{"compound": "silicon carbide", "space_group": "P6₃mc", "system": "Li_i at the (0001) quadruple Shockley-type stacking fault (4,4), polytype 4H, Zhdanov indices listed towards the silicon face, defect charge +1, with respect to its most favourable bulk site on whichever side of the polar fault is lower in energy", "method": "r2SCAN (VASP)", "remark": "not checked against measurements; uncertain by about 0.01 eV from the potential step across the fault", "site energy E_site for a position adjacent to 4 C and offset 4.7 Å from the middle of the fault toward the anion-polar face [eV]": 0.066, "relative defect energy ΔE at a site with 4 silicon and 6 carbon neighbours, 12.3 Å from the fault mid-plane on the cation-face side [eV]": 1.639, "site energy E_site for a position adjacent to 4 C and offset 12.9 Å from the middle of the fault toward the cation-polar face [eV]": 0.252, "site energy E_site for a position adjacent to 4 Si and 6 C, offset 12.9 Å from the middle of the fault toward the anion-polar face [eV]": 1.386, "site energy E_site for a position adjacent to 3 C and offset 14.9 Å from the middle of the fault toward the anion-polar face [eV]": 0.185}
{"compound": "silicon", "space_group": "Fd-3m", "system": "Ar in an interstitial site at the coherent twin boundary with (111) twin plane, 0 charge state, referenced to its preferred site in the bulk", "method": "HSE06 on r2SCAN geometries (VASP)", "remark": "not checked against measurements", "site energy at 0.0 Å from the fault center with 6 Si neighbors [eV]": -1.693}
{"compound": "gallium arsenide", "space_group": "F-43m", "system": "Sb_Ga at the ISF on the (111) plane, charge q = 0, vs. the same site in the bulk crystal", "method": "PBEsol on rescaled r2SCAN geometries (VASP)", "remark": "not checked against measurements", "segregation energy in a hexagonally stacked layer 0.4 Å from the fault centre towards the cation face [eV]": -0.252, "site energy at 2.9 Å from the fault center toward the anion face (hexagonal stacking) [eV]": -0.051}
{"compound": "Ge", "space_group": "Fd-3m", "system": "interstitial Au at the intrinsic stacking fault on (111), charge +1, relative to its lowest site in the bulk", "method": "r2SCAN (VASP)", "remark": "not checked against measurements; the reference site may not be converged", "site energy at 0.0 Å from the fault center with 6 Ge neighbors [eV]": -0.271, "site energy at 1.6 Å from the fault center with 6 Ge neighbors (lower of 2 distinct values) [eV]": -0.029, "higher of 2 distinct segregation energies at 1.6 Å from the fault centre with 6 germanium neighbours [eV]": 0.034, "site energy at 3.2 Å from the fault center with 6 Ge neighbors [eV]": -0.108, "site energy at 4.6 Å from the fault center with 5 Ge neighbors [eV]": 0.228, "site energy at 4.9 Å from the fault center with 6 Ge neighbors [eV]": -0.022}